DFT results

## V_O + H near the interface of m-HfO2(001) on amorphous SiO2, located in the monoclinic-phase HfO2, 1.5 Å off interface #1
TASK results
remark: one site in one model; the passivant doesn't stay bonded at the defect; the defect moves or rebonds away from this site; its depth differs with its charge; the same calculation in HSE06 missed its lab check
CTL (+3/+1) relative to the m-HfO2 VBM: 2.63 eV